r²SCAN with spin–orbit coupling + Boltzmann transport with a constant relaxation time predicts that Ge1 Ni2 [Pnma] (r2SCAN-optimized geometry with lattice parameters b < a < c) (remark: the same calculation in r2SCAN missed its lab check on Hall coefficients for a constant mean free path; the mean Hall coefficient's sign depends on the scattering that is assumed) has an ordinary Hall coefficient R0 at 295 K in a weak field parallel to a (negative for electron-like carriers) of 0.932 ×10⁻¹⁰ m³/C, an ordinary RH (B ∥ b, B → 0, 295 K) of -2.65 ×10⁻¹⁰ m³/C, an ordinary part of the weak-field Hall coefficient at 295 K for H//c (RH < 0 if electron-like) of 2.83 ×10⁻¹⁰ m³/C and a direction-averaged ordinary low-field Hall coefficient RH at 295 K (negative for electrons) of 0.372 ×10⁻¹⁰ m³/C.